crystal & system & theory & remark & solution energy (taking up fluorite CeO2 and giving off monoclinic HfO2) [eV per Ce] & ΔE_vac(doped) − ΔE_vac(undoped) with ΔE_vac taken as dopant-side face minus far face [eV] \\
\hline
a free-standing (101) film of 6 cation layers cut from tetragonal (P42/nmc) HfO2 & indexed on a 3.6 × 3.6 × 5.2 Å cell, bare, doped with 1 Ce for Hf per 45 Å² cell, dopants in the second cation layer & PBEsol on r2SCAN+rVV10 geometries & not checked against measurements; the doped film is only metastable & 0.293 & -0.01 \\